Simulation summary

When Rh2NbGa (space group I4/mmm) is calculated with r2SCAN, the ⟨ε2^inter⟩ (800–2500 nm) is 30.
When Ti3Fe2Cu (space group P4/mmm) is calculated with r2SCAN, the ⟨ε2^inter⟩ (800–2500 nm) is 26.
We ran r2SCAN on MoNiPd (space group Imm2) and found that its ⟨ε2^inter⟩ (800–2500 nm) is 47.
When Ti4CrMn5 (space group P4/mmm) is calculated with r2SCAN, the ⟨ε2^inter⟩ (800–2500 nm) is 31.